## Pt3Cu5 (C2/m)
DFT (r2SCAN) results
mean atoms-in-molecules (AIM) charge on Pt: -0.51 e
mean atoms-in-molecules (AIM) charge on Cu: 0.31 e

## Ce5Ir4 (Pnma)
DFT (r2SCAN) results
mean atoms-in-molecules (AIM) charge on Ce: 1.32 e
mean atoms-in-molecules (AIM) charge on Ir: -1.65 e

## Sc4IrZn2Al (R-3m)
DFT (r2SCAN) results
mean atoms-in-molecules (AIM) charge on Sc: 1.48 e
mean atoms-in-molecules (AIM) charge on Ir: -2.61 e
mean atoms-in-molecules (AIM) charge on Zn: -1.04 e
mean atoms-in-molecules (AIM) charge on Al: -1.22 e

## La2Rh2Pd (Immm)
DFT (r2SCAN) results
mean atoms-in-molecules (AIM) charge on La: 1.37 e
mean atoms-in-molecules (AIM) charge on Rh: -0.99 e
mean atoms-in-molecules (AIM) charge on Pd: -0.77 e